- model SiOCH surface (methylated a-SiO$_{2}$, 2.8 Si-CH$_{3}$ and 1.4 OH per nm²) bearing O-MoF$_{5}$* formed from O-H* and MoF$_{6}$ with release of HF, reaction MoF5* + H2 → MoHF4* + HF, 1.45 nm² cell: ωB97M-V//r2SCAN+rVV10 (remark: not checked against measurements; one patch of a glass that a learned potential made; the slab may have a lower form) E$_{TS}$ − E$_{IS}$, with the adsorbed state as initial state (IS) 1.67 eV, apparent barrier (transition state vs. separated reactants) 1.57 eV, reaction energy with the products still adsorbed, referenced to the separated reactants 0.51 eV, overall energy change of reaction from isolated reactants to isolated products 1.03 eV, desorption energy of the gaseous by-product 0.51 eV